DFT results

amorphous SiO2 with 4.1 OH per nm², band of the O-H stretch of weakly hydrogen-bonded OH bonded to Si (one mode per cell) at the reacting site after the step O-H* + SiHCl3 → O-SiHCl2* + HCl, 1.5 nm² cell by rev-vdW-DF2 (remark: such values missed their lab check in r2SCAN+rVV10; one small patch, and a learned potential made the glass; the product may have lower forms) → harmonic frequency 3541 1/cm
adsorbate-free Si(001)-(2x1), band of the symmetric Si-Cl stretch of Cl bonded to Si (mixed with the Si-Si stretch of SiH bonded to two Cl and Si; one mode per cell) at the reacting site after the step SiH2Cl2(g) → SiHCl2* + H* (at the two atoms of one dimer (bare Si and bare Si)), cell area 2.4 nm² by DFT-PBEsol (remark: the product may have lower forms) → harmonic frequency 524 1/cm